SnSb2Te4, nanosheet / DFT (PBE) / E_vac − E_CBM 4.34 eV
α-SnO (#129), nanosheet, 2-layer-thick film / DFT (LDA) / E_vac − E_CBM 3.95 eV; vs experimental value: SnO (P4/nmm): electron affinity = 3.8 eV (printed film about 4 nm thick, UPS)
beta-Na3PS4 (001) surface, d_slab = 17.3 Å / DFT (PBEsol) / E_vac − E_CBM 3.45 eV
ordered GaSe0.25S0.75 (#8), nanosheet, 2-layer-thick film / r²SCAN+rVV10 (remark: doubtful) / E_vac − E_CBM 3.77 eV
In2NSb (11-20) surface (#160), d_slab = 3.9 Å / DFT (r2SCAN) / E_vac − E_CBM 3.92 eV
cubic BN (110) surface, d_slab = 5.1 Å / DFT (PBEsol) / E_vac − E_CBM 4.01 eV; vs experimental value: BN (cubic, F-43m): electron affinity = -0.3 eV
GeSb2Te4, neutral V_Te (next to 3 Ge and 3 Sb) in a sheet, supercell size: 28 atoms / DFT (PBE) (remark: doubtful) / E_vac − E_CBM 4.91 eV
Ge2SSe (P21/m), sheet, 2 layers / LAK / E_vac − E_CBM 3.34 eV
rutile SnO2 (110) surface (#136), d_slab = 13.5 Å / DFT (r2SCAN) / E_vac − E_CBM 6.47 eV; vs experimental value: SnO2 (P42/mnm): electron affinity = 4.3 eV
wurtzite GaSb (11-20) surface (#186), d_slab = 8.6 Å / PBE+D3(BJ) / E_vac − E_CBM 3.62 eV; vs experimental value: GaSb (F-43m): electron affinity = 4.03 eV
InAgTe2 (100) surface (#113), d_slab = 11.0 Å / DFT (PBE) / E_vac − E_CBM 4.66 eV
Ga2AlAs2Sb (11-20) surface (#156), d_slab = 8.3 Å / HSE06+D3(BJ) / E_vac − E_CBM 3.78 eV
Al3P2As (I-4m2), (100) surface, 3.9 Å film / HSE06@PBE / E_vac − E_CBM 3.45 eV
CsGeBr2Cl (010) surface (#8), d_slab = 8.0 Å / BLYP / E_vac − E_CBM 2.67 eV
GaAl2AsSb2 (P3m1), (11-20) surface, 8.6 Å film / LAK / E_vac − E_CBM 3.87 eV
HfSiO4 (Cmmm), (010) surface, 16.4 Å film / rSCAN / E_vac − E_CBM 5.39 eV
Si3C2Ge (C2), (100) surface, 5.0 Å film / DFT (PBEsol) / E_vac − E_CBM 4.18 eV
ordered W0.5Mo0.5O3 (#38), nanosheet, 1L nanosheet / hybrid DFT (HSE06) (remark: doubtful) / E_vac − E_CBM 8.00 eV
TiSiO4 (100) surface (#65), d_slab = 12.6 Å / WC / E_vac − E_CBM 6.27 eV
Ga3P2Sb (Imm2), (010) surface, 18.2 Å film / RPBE / E_vac − E_CBM 3.79 eV
15R-ZnS (11-20) surface, d_slab = 3.8 Å / DFT (PBE) / E_vac − E_CBM 3.22 eV; vs experimental value: ZnS (zincblende, F-43m): electron affinity = 3.9 eV
Sb3AsN4, sheet / DFT (LDA) (remark: doubtful: it relaxed to a cell whose proportions differ from the given one's by over 8%) / E_vac − E_CBM 3.11 eV
SnSSe (110) surface (#74), d_slab = 10.6 Å / DFT (LDA) / E_vac − E_CBM 5.53 eV
SbPbAsO6 (P312), (11-20) surface, 10.4 Å film / DFT (PBE) / E_vac − E_CBM 4.77 eV